Calculated properties

adsorbed N₂O on Cu(111) was studied in r2SCAN+rVV10//rev-vdW-DF2 (remark: the same calculation in rev-vdW-DF2 missed its lab check), where its surface binding energy of the adsorbate, E_b (negative if bound) equals -0.22 eV and its formation energy referenced to gas-phase NH₃, H₂O and H₂ equals 4.67 eV.